Calculated properties

PBE0-D3(BJ)//ωB97X-D3(BJ) run on F⁻ + FeF(CO)3⁺ ion-pair channel of gas-phase FeF2(CO)3 under electron impact (remark: not checked against measurements) finished: thermochemical threshold E_th(0 K) = 8.19 eV
ωB97M-V//ωB97X-D3(BJ) run on gas-phase dissociative electron attachment e⁻ + InH(OiPr) → In(OiPr) + H⁻ (remark: not checked against measurements) finished: thermochemical threshold E_th(0 K) = 0.14 eV